First-principles data

When trigonal In2Al6P5As3 (P3m1) is calculated with GGA-PBEsol, the electron band mass is 0.36 m_e.
When rhombohedral Rb3SbF6 (R3) ((0001) biaxial strain, ε = -2%) is calculated with HSE, the electron band mass is 1.60 m_e.
When cubic Sc2Ti2O7 (Fd-3m) is calculated with r²SCAN, the electron band mass is 1.21 m_e.
When ZnAl2Se4 (R-3m) (+2% biaxial strain in the (0001) plane) is calculated with r2SCAN-L, the electron band mass is 0.19 m_e.
We ran GGA-PBEsol on trigonal InAlPAs (P3m1) (-1.5% uniaxial deformation along [1-100]) and found that its electron band mass is 0.09 m_e.
When rhombohedral RbGdTe2 (R-3m) is calculated with LDA+U+SOC, the electron band mass is 0.43 m_e.
We ran r²SCAN on TeSe3O (P1) (+3% uniaxial strain along [010]) (remark: doubtful: the cells may differ in a second way, such as a distortion that only some of them made, so their differences needn't come from the stated change) and found that its electron band mass is 1.04 m_e.
When tetragonal FrRb2TaTe4 (P-42c) (P222 chemical order, 33% hetero-pairs) is calculated with r²SCAN, the electron band mass is 0.83 m_e.
We ran MS-PBEl on chalcopyrite CuBSe2 (external pressure of 3 GPa) and found that its electron band mass is 0.41 m_e.
We ran WC on CsIF2 (R-3m) and found that its electron band mass is 0.93 m_e.
When orthorhombic CaMgTi4O10 (Amm2) (+0.5% uniaxial deformation along [001]) is calculated with GGA-PBEsol (remark: doubtful), the electron band mass is 1.25 m_e.
When tetragonal MgPb4SSe4 (I4/m) (external pressure of 6 GPa) is calculated with AM05, the electron band mass is 0.19 m_e.
We ran rVV10 on triclinic C3H6N8 (P-1) (external pressure of 0.5 GPa) (remark: doubtful) and found that its electron band mass is 4.11 m_e.
When orthorhombic Y3GaO6 (Cmc21) ([100] axis strained by +2.4%, remaining dimensions unchanged) is calculated with r²SCAN, the electron band mass is 0.48 m_e.
When titanite-type CaGe2O5 (C2/c) (strained +3.6% in shear between [100] and [010]) is calculated with r²SCAN, the electron band mass is 0.35 m_e.
When CO2-III (Cmce) (at 2 GPa) is calculated with r2SCAN+D4, the electron band mass is 1.33 m_e.